Calculated properties

crystal  symmetry  functional  surface energy γ [J/m2]
orthorhombic NaCuSe2 (221) surface  No. 66  r2SCAN  0.26